{"formula": "bond scission of adsorbed RhH(CO)2 that gives Rh(CO)2* and H* on rhodium (111)", "xc": "harmonic transition-state theory on RPBE//rev-vdW-DF2", "log10 of the forward rate coefficient in s⁻¹ at 200 °C": 11.7, "log10 of the forward rate coefficient in s⁻¹ at 300 °C": 12.0, "log10 of the forward rate coefficient in s⁻¹ at 400 °C": 12.3, "log10 of the backward rate constant in site⁻¹ s⁻¹ at 300 °C and unit coverages": 10.9}
{"formula": "hydroxylated α-cristobalite SiO2(101) (single silanols, 4.9 OH/nm²)", "case": "C atom (in a molecule with no bond to the surface; bonded to H, O and C) of intact adsorbed benzaldehyde, 0.61 nm⁻² coverage", "xc": "r2SCAN+rVV10", "bond distance R(C–H) [Å]": 1.10, "bond distance R(C–O) [Å]": 1.23, "d(C–C) [Å]": 1.45, "vertical offset Δz from the highest non-H atom of the pre-adsorption surface [Å]": 1.8}
{"formula": "In-Zn-O in the amorphous phase (In:Zn at. ratio 1:1)", "case": "Zn atom (neighbours O at 1.95, 1.97, 1.97 and 2.21 Å; H at 1.83 Å; nearest metal Zn at 2.83 Å; 1.83 Å from the defect) at interstitial H (charge 0; as H on metal; nearest metals Zn at 1.8 Å, Zn at 1.8 Å, In at 2.9 Å, In at 3.0 Å and Zn at 3.2 Å)", "xc": "r2SCAN", "remark": "a learned potential made the glass; the structure isn't a minimum in HSE06; this form is never the stable one in HSE06", "integrated s spin density within the atom's PAW sphere [electrons]": -0.009, "atomic p spin population (PAW sphere) [electrons]": 0.005, "atomic d spin population ρd within the PAW radius [electrons]": 0.053}
{"formula": "Gd/Nb co-substituted Pca2₁ Hf0.5Zr0.5O2 (Gd on 12.5% of cation sites, Nb on 12.5% of cation sites)", "case": "no applied stress, one quasirandom Hf12Zr12Gd4Nb4O64 supercell, single-domain homogeneous reversal by way of the T phase (P4_2/nmc)", "xc": "r2SCAN+rVV10", "remark": "4f levels left out", "volume per cation site (TS) [Å3]": 34.26, "computed VBM–CBM gap (at the transition state) [eV]": 3.58}
{"formula": "hydroxyl-terminated α-Al2O3(0001), 15.3 bridging OH per nm²", "case": "reaction O-H* + Si2Cl6 → O-Si(SiCl3)Cl2* + HCl (first ligand exchange; SiCl3 = trichlorosilyl), in-plane supercell area 1.37 nm²", "xc": "ωB97M-V//r2SCAN+rVV10", "remark": "not checked against measurements; that state lies past the path's highest saddle", "adsorption energy of the reactant before it reacts (negative values mean binding) [eV]": -0.66}
{"formula": "amorphous InGaZnO4 (cooled at 270 K/ps)", "case": "O atom (of a hydroxyl; neighbours Ga at 1.93 Å (which has 4 O), Ga at 2.05 Å (5 O), In at 2.57 Å (5 O); H at 0.982 Å; 0.98 Å from the defect) at interstitial H (charge +1; as a hydroxyl; nearest metals Ga at 2.3 Å, Ga at 2.5 Å, In at 3.2 Å, Ga at 3.4 Å and In at 3.5 Å)", "xc": "LAK with a full core hole on r2SCAN geometries", "remark": "such values missed their lab check; a learned potential made the glass; includes a lasting rearrangement of the glass", "shift in the O K-edge absorption threshold with respect to the same atom without the defect [eV]": 1.77, "O K-edge XAS spectral centroid relative to that of the same atom in the absence of the defect [eV]": 0.79}
{"formula": "monoclinic O2Zr", "sg": "P21/c", "case": "C at an interstitial site, charge -1, spin 1/2, about C1 symmetry, nucleus: O with 1 C at 1.40 Å and 3 Zr at 2.12 to 2.34 Å, 1.4 Å from the atom with the most spin", "xc": "HSE06", "remark": "this charge is never the stable one", "principal component of A(¹⁷O) with the smallest absolute value [MHz]": 8.22, "¹⁷O A-tensor eigenvalue of intermediate magnitude [MHz]": 9.30, "¹⁷O A-tensor eigenvalue of largest magnitude [MHz]": -64.7, "core-polarization contribution to the ¹⁷O isotropic hyperfine coupling constant [MHz]": 20.2}
{"formula": "H-terminated Si0.5Ge0.5(100)-(2×1) (one H per dimer atom) after addition of 1.6 HF per nm²", "case": "recoil ejection of SiF2 from the surface, kick along the outward normal to the group SiF2 as a whole, which has 1 Si-Si and 1 Si-Ge bonds to the surface and whose Si lies 1.45 Å below the highest atom, 1.22 nm² cell at 0 K, one trajectory after a recoil of 4.909 eV", "xc": "r2SCAN molecular dynamics", "m(SiF2) within the atomic spheres at t = 464.8 fs [μB]": 0.00}
{"formula": "t-Hf0.5Zr0.5O2 (100) slab in vacuum (P42/nmc, 6 cation layers)", "case": "indexing cell: 3.6 × 3.6 × 5.2 Å, cation order: alternating Hf/Zr planes, adsorbates: none", "xc": "r2SCAN+rVV10", "remark": "this method missed its lab check; the film left that phase as it relaxed, and what it became depends on the search", "Δd_1,2/d_bulk (cation layers counted from the surface, average of both surfaces) [%]": -35.7, "Δd_2,3/d_bulk (cation layers counted from the surface, average of both surfaces) [%]": 40.0, "Δd_3,4/d_bulk (cation layers counted from the surface, average of both surfaces) [%]": -29.5}
{"formula": "amorphous mixed oxide of indium, gallium and zinc in the atomic proportions 4:2:3", "case": "O atom (of those within 4 Å) whose 1s level changes most at an O vacancy (charge 0)", "xc": "LAK with a full core hole on r2SCAN geometries", "remark": "such values missed their lab check; a learned potential made the glass; some sites may ionize in a larger cell; some sites include a lasting rearrangement of the glass", "shift of the intensity-weighted mean energy of the oxygen K-edge absorption from the same atom's defect-free value, averaged across 15 sites [eV]": -0.01, "shift in the center of gravity of the O K-edge absorption spectrum relative to the same atom in the defect-free structure, lowest value among 15 sites [eV]": -0.20, "O K-edge XANES centroid shift vs. the same atom without the defect (max of 15 sites) [eV]": 0.40, "O K-edge XAS centroid shift std. dev. (1σ, 15 sites) [eV]": 0.18}
{"formula": "MoHO2Br* + H* → MoO2Br* + H2* step on the (110) surface of Mo", "xc": "optB88-vdW//rev-vdW-DF2", "remark": "the same calculation in rev-vdW-DF2 missed its lab check", "reaction barrier referenced to the separately adsorbed reactants [eV]": 1.17}
{"formula": "wurtzite Al0.75Sc0.25N with 12.5% Gd on the cation sublattice", "case": "fully relaxed, single Al30Sc12Gd6N48 SQS", "xc": "r2SCAN+rVV10", "Q_Bader(Al), mean [e]": 2.49, "Q_Bader(Gd), mean [e]": 1.87, "Q_Bader(Sc), mean [e]": 1.88, "Q_Bader(N), mean [e]": -2.26}